Computed values

Task: estimate the transition-state theory on HSE06-D3(BJ)//r2SCAN+rVV10 result for the reaction [C6H5O3P]H* + Hf(NMe2)4 → [C6H5O3P]Hf(NMe2)3* + HNMe2 (Hf(NMe2)4 = tetrakis(dimethylamido)hafnium) at a full inhibitor layer of phenylphosphonic acid (bound by PhPO3H2 + OH* → PC6H5O3* + H* + H2O; 3.3 per nm²) on amorphous HfO2 with 6.7 OH per nm² (1.19 nm² cell, gas at 10 Pa) (remark: not checked against measurements; from a constrained structure, not a true saddle; one patch of a glass that a learned potential made; the top may be a constrained point on the way into the layer; with estimated vibrations).
Answer: Arrhenius activation energy of the reaction from the adsorbed state (250 °C) 1.22 eV, log10 of the rate constant of the reaction from the adsorbed state in s⁻¹ (250 °C) -1.9, log10 of the reverse rate constant in s⁻¹ (250 °C) 8.3 and log10 of the reaction probability per collision (250 °C) -11.9

Task: estimate the transition-state theory on r2SCAN+rVV10 result for the reaction Ru(cymene)(chd) → Ru(cymene)* + chd* (Ru(cymene)(chd) = (1,3-cyclohexadiene)(p-cymene)ruthenium) at a full inhibitor layer of bis(dimethylamino)dimethylsilane (bound by SiMe2(NMe2)2 → SiC4H12N* + C2H6N*; 1.1 per nm²), less one molecule per cell, on clean TiN(100) (cell footprint 1.78 nm², gas pressure set to 10 Pa) (remark: not checked against measurements; with estimated vibrations).
Answer: Arrhenius activation energy of the reaction from the adsorbed state (250 °C) 1.21 eV, log10 of the prefactor of the reaction from the adsorbed state in s⁻¹ (250 °C) 12.6, log10 of the rate constant of the reaction from the adsorbed state in s⁻¹ (250 °C) 0.9, log10 of the reverse rate constant in s⁻¹ (250 °C) -6.7 and log10 of the reaction probability per collision (250 °C) -6.0

Task: estimate the transition-state theory on rev-vdW-DF2//r2SCAN+rVV10 result for the reaction HfCp(NMe2)3 → C11H22HfN3* + H* (by C-H scission; HfCp(NMe2)3 = (cyclopentadienyl)tris(dimethylamido)hafnium) at a full inhibitor layer of thiophene (bound by thiophene → C4H3S* + ½ H2; 4.7 per nm²) on clean Cu(111) surface (cell footprint 1.48 nm², gas pressure set to 10 Pa) (remark: not checked against measurements; with estimated vibrations).
Answer: Arrhenius activation energy of the reaction from the adsorbed state (250 °C) 1.91 eV, log10 of the rate constant of the reaction from the adsorbed state in s⁻¹ (250 °C) -5.6 and log10 of the reaction probability per collision (250 °C) -20.5

Q: What does transition-state theory on optB88-vdW//r2SCAN+rVV10 give for the reaction Hf(OtBu)4 → Hf(OtBu)3* + OtBu* (Hf(OtBu)4 = tetrakis(tert-butoxo)hafnium) on amorphous Al$_2$O$_3$ with 7.2 × 10¹⁴ F atoms/cm² (cell footprint 2.22 nm², gas pressure set to 10 Pa) (remark: r2SCAN+rVV10 missed its lab check on sticking probabilities; a higher saddle may lie on the way; an unconfirmed saddle; includes a rearrangement of the surface; one patch of a glass that a learned potential made; the slab has a lower form; with estimated vibrations)?
A: The Arrhenius activation energy of the reaction from the adsorbed state (250 °C) is 0.24 eV and the log10 of the rate constant of the reaction from the adsorbed state in s⁻¹ (250 °C) is 12.4.

Q: What does transition-state theory on HSE06-D3(BJ)//r2SCAN+rVV10 give for the reaction O-H* + MoCl5 → O-MoCl4* + HCl on Si(100)-(2×1):OH,H (one pair per dimer, OH confined to one side of the dimer row) (cell footprint 1.18 nm², gas pressure set to 10 Pa) (remark: r2SCAN+rVV10 missed its lab check on sticking probabilities; a lower, reacted state exists; includes a surface proton's move; other bonds change too)?
A: The Arrhenius activation energy of the reaction from the adsorbed state (250 °C) is 0.76 eV and the log10 of the rate constant of the reaction from the adsorbed state in s⁻¹ (250 °C) is 7.3.

Task: estimate the transition-state theory on rev-vdW-DF2//r2SCAN+rVV10 result for the reaction C5H7O2* + H2 → Hacac + H* at a full inhibitor layer of acetylacetone (enol) (bound by Hacac → C5H7O2* + H*; 2.6 per nm²) on clean (001) surface of C54-TiSi$_2$ (cell footprint 1.57 nm², gas pressure set to 10 Pa) (remark: r2SCAN+rVV10 missed its lab check on layers' densities and losses; from a constrained structure, not a true saddle; the slab has a lower form; with estimated vibrations).
Answer: Arrhenius activation energy of the reaction from the adsorbed state (250 °C) 0.93 eV, log10 of the rate constant of the reaction from the adsorbed state in s⁻¹ (250 °C) 1.9 and log10 of the reaction probability per collision (250 °C) -20.7

Task: estimate the transition-state theory on rev-vdW-DF2//r2SCAN+rVV10 result for the reaction Ru(EtCp)2 → C14H17Ru* + H* (by C-H scission, on the surface's metal atoms; Ru(EtCp)2 = bis(ethylcyclopentadienyl)ruthenium) at a full inhibitor layer of (dimethylamino)trimethylsilane (bound by SiMe3(NMe2) → SiC3H9* + C2H6N*; 1.1 per nm²), less one molecule per cell, on Ru(0001), with a quarter layer of O in hcp hollows (2×2) (1.76 nm² cell, gas at 10 Pa) (remark: not checked against measurements; with estimated vibrations).
Answer: Arrhenius activation energy of the reaction from the adsorbed state (250 °C) 0.46 eV, log10 of the rate constant of the reaction from the adsorbed state in s⁻¹ (250 °C) 8.6, log10 of the reverse rate constant in s⁻¹ (250 °C) 10.8 and log10 of the reaction probability per collision (250 °C) 0.0

Task: estimate the transition-state theory on HSE06-D3(BJ)//r2SCAN+rVV10 result for the reaction Ru(EtCp)2 → C14H17Ru* + H* (by C-H scission, and then H2O leaves to the gas; Ru(EtCp)2 = bis(ethylcyclopentadienyl)ruthenium) at a full inhibitor layer of (dimethylamino)trimethylsilane (bound by SiMe3(NMe2) + H* → SiC3H9* + C2H7N; 2.7 per nm²) on amorphous MoO3 with 4.1 OH per nm² (a model of molybdenum's native oxide) (1.46 nm² cell, gas at 10 Pa) (remark: not checked against measurements; from a constrained structure, not a true saddle; one patch of a glass that a learned potential made; with estimated vibrations).
Answer: Arrhenius activation energy of the reaction from the adsorbed state (250 °C) 1.75 eV and log10 of the rate constant of the reaction from the adsorbed state in s⁻¹ (250 °C) -3.3

Task: estimate the transition-state theory on rev-vdW-DF2//r2SCAN+rVV10 result for the reaction [C7H18NO2Si]* + Ru(tmm)(CO)3 → [C7H18NO2Si]Ru(tmm)(CO)2* + CO (Ru(tmm)(CO)3 = tricarbonyl(trimethylenemethane)ruthenium) at a full inhibitor layer of (3-aminopropyl)triethoxysilane (bound by APTES + H* → SiC7H18NO2* + C2H6O; 0.7 per nm²) on methylated a-SiO$_2$ slab modeling SiOCH, bearing 2.8 Si-CH$_3$ groups and 1.4 OH groups per nm² (cell footprint 1.45 nm², gas pressure set to 10 Pa) (remark: not checked against measurements; an unconfirmed saddle; one patch of a glass that a learned potential made; the slab may have a lower form; with estimated vibrations).
Answer: Arrhenius activation energy of the reaction from the adsorbed state (250 °C) 1.80 eV, log10 of the rate constant of the reaction from the adsorbed state in s⁻¹ (250 °C) -4.3, log10 of the reverse rate constant in s⁻¹ (250 °C) 3.9 and log10 of the reaction probability per collision (250 °C) -17.1

Task: estimate the transition-state theory on optB88-vdW//r2SCAN+rVV10 result for the reaction C3H9OSi* + H2O → C3H10OSi + OH* at a full inhibitor layer of (dimethylamino)trimethylsilane (bound by SiMe3(NMe2) + H* → SiC3H9* + C2H7N; 2.8 per nm²) on wurtzite CoO(0001) with 5.7 bridging OH per nm² (a model of cobalt's native oxide) (1.40 nm² cell, gas at 10 Pa) (remark: r2SCAN+rVV10 missed its lab check on layers' densities and losses; a higher saddle may lie on the way; includes a rearrangement of the surface; the saddle may be that of another motion; the top comes before the co-reactant splits; this method nearly closes the oxide's gap).
Answer: Arrhenius activation energy of the reaction from the adsorbed state (250 °C) 0.77 eV and log10 of the rate constant of the reaction from the adsorbed state in s⁻¹ (250 °C) 5.4

Task: estimate the transition-state theory on r2SCAN+rVV10 result for the reaction C5H13O3Si* + H2 → C5H14O3Si + H* at a full inhibitor layer of trimethoxy(propyl)silane (bound by Si(nPr)(OMe)3 + H* → SiC5H13O2* + CH4O; 2.0 per nm²) on amorphous WO3 with 4.1 OH per nm² (a model of tungsten's native oxide) (1.46 nm² cell, gas at 10 Pa) (remark: this method missed its lab check on layers' densities and losses; one patch of a glass that a learned potential made; the adsorbed and transition states count from slightly different forms of the surface; the reference surface relaxed to a lower form).
Answer: Arrhenius activation energy of the reaction from the adsorbed state (250 °C) 2.07 eV, log10 of the prefactor of the reaction from the adsorbed state in s⁻¹ (250 °C) 10.0 and log10 of the rate constant of the reaction from the adsorbed state in s⁻¹ (250 °C) -9.9

Task: estimate the transition-state theory on r2SCAN+rVV10 result for the reaction [C6H5N]H* + Hf(NMe2)4 → [C6H5N]Hf(NMe2)3* + HNMe2 (Hf(NMe2)4 = tetrakis(dimethylamido)hafnium) at a full inhibitor layer of aniline (bound by aniline → C6H6N* + H*; 2.7 per nm²) on pristine NiSi(010) in the Pnma setting, where b is the smallest lattice parameter (cell footprint 1.13 nm², gas pressure set to 10 Pa) (remark: not checked against measurements; an unconfirmed saddle; other bonds change too; the slab has a lower form; with estimated vibrations).
Answer: Arrhenius activation energy of the reaction from the adsorbed state (250 °C) 1.31 eV, log10 of the prefactor of the reaction from the adsorbed state in s⁻¹ (250 °C) 8.2, log10 of the rate constant of the reaction from the adsorbed state in s⁻¹ (250 °C) -4.4, log10 of the reverse rate constant in s⁻¹ (250 °C) 3.9 and log10 of the reaction probability per collision (250 °C) -14.4

Task: estimate the transition-state theory on optB88-vdW//r2SCAN+rVV10 result for the reaction Ta(NMe2)5 → Ta(NMe2)4* + NMe2* (Ta(NMe2)5 = pentakis(dimethylamido)tantalum) at a full inhibitor layer of aniline (bound by aniline → C6H6N* + ½ H2; 3.9 per nm²), less one molecule per cell, on bare cubic TaN(100), distorted (1.54 nm² cell, gas at 10 Pa) (remark: not checked against measurements; from a constrained structure, not a true saddle; its electronic state is in doubt; the ideal slab's distortion is peculiar to this cell; with estimated vibrations).
Answer: Arrhenius activation energy of the reaction from the adsorbed state (250 °C) 2.45 eV, log10 of the rate constant of the reaction from the adsorbed state in s⁻¹ (250 °C) -13.4 and log10 of the reaction probability per collision (250 °C) -21.7

Q: What does transition-state theory on r2SCAN+rVV10 give for the reaction HfI4 → HfI4* (between the inhibitors) at a full inhibitor layer of (dimethylamino)trimethylsilane (bound by SiMe3(NMe2) → SiC5H14N* + ½ H2; 2.0 per nm²) on clean W(110) surface (cell footprint 1.48 nm², gas pressure set to 10 Pa) (remark: not checked against measurements; from a constrained structure, not a true saddle; the inhibitors move aside, over an unknown barrier; the top may be a constrained point on the way into the layer; with estimated vibrations)?
A: The Arrhenius activation energy of the reaction from the adsorbed state (250 °C) is 0.12 eV, the log10 of the prefactor of the reaction from the adsorbed state in s⁻¹ (250 °C) is 12.5, the log10 of the rate constant of the reaction from the adsorbed state in s⁻¹ (250 °C) is 11.3 and the log10 of the reaction probability per collision (250 °C) is -3.1.

Task: estimate the transition-state theory on optB88-vdW//r2SCAN+rVV10 result for the reaction [C8H17O3P]H* + HfCp(NMe2)3 → [C8H17O3P]Hf(C5H5)(NMe2)2* + HNMe2 (HfCp(NMe2)3 = (cyclopentadienyl)tris(dimethylamido)hafnium) at a full inhibitor layer of octylphosphonic acid (bound by OctPO3H2 + NH2* → PC8H18O3* + NH3; 4.3 per nm²), less one molecule per cell, on amorphous Si3N4 with 4.3 NH2 and 4.3 NH per nm² (1.16 nm² cell, gas at 10 Pa) (remark: not checked against measurements; its edge-sharing tetrahedra may be unusually reactive; one patch of a glass that a learned potential made; the reference layer relaxed to a lower form; the slab has a lower form; with estimated vibrations).
Answer: Arrhenius activation energy of the reaction from the adsorbed state (250 °C) 1.75 eV, log10 of the rate constant of the reaction from the adsorbed state in s⁻¹ (250 °C) -7.9, log10 of the reverse rate constant in s⁻¹ (250 °C) -3.7, Arrhenius activation energy of desorption of the gaseous product (250 °C) 0.83 eV, log10 of the rate constant of desorption of the gaseous product in s⁻¹ (250 °C) 10.4 and log10 of the reaction probability per collision (250 °C) -18.8

Task: estimate the transition-state theory on r2SCAN+rVV10 result for the reaction MoCl5 → MoCl4* + Cl* at a full inhibitor layer of phenylphosphonic acid (bound by PhPO3H2 → PC6H6O3* + ½ H2; 2.0 per nm²) on clean Mo(110) surface (cell footprint 1.54 nm², gas pressure set to 10 Pa) (remark: not checked against measurements; each molecule is taken to wait as the bound ion; from a constrained structure, not a true saddle; the adsorbed precursor is ionized, so this holds only at about one per cell; the inhibitors move aside, over an unknown barrier; with estimated vibrations).
Answer: Arrhenius activation energy of the reaction from the adsorbed state (400 °C) 1.33 eV, log10 of the prefactor of the reaction from the adsorbed state in s⁻¹ (400 °C) 12.0 and log10 of the rate constant of the reaction from the adsorbed state in s⁻¹ (400 °C) 2.1